DFT results

Q: What does r2SCAN+rVV10 give for the (001) surface of BaPd2Sb2 (I4/mmm) (ending in half a plane of Ba over Sb)?
A: The specific surface energy is 0.89 J m⁻².

Q: What does r2SCAN+rVV10 give for the (101) surface of ZrP2S7 (Fddd) (ending in S over S)?
A: The specific surface energy is 0.27 J m⁻².

Task: estimate the r2SCAN result for a CaSi₂B₂O₈(100) slab (P-1) (terminated by O over SiO).
Answer: specific surface energy 0.74 J m⁻²

Task: estimate the r2SCAN result for a LaAuOSe(023) slab (Cmme) (terminated by Se over La).
Answer: specific surface energy 0.70 J m⁻²